First-principles data

Compound; Symmetry; Functional; Remark; Enthalpy of mixing ΔH_mix from the R-3m end members Mg2Zn3Al and Li2Zn3Al [meV/atom]
LiMgZn3Al intermetallic; R3m; vdW-DF; doubtful: it includes the strain energy of another functional's geometry; -18.25
Li3MgZn6Al2; R3m; PBEsol; doubtful; -15.25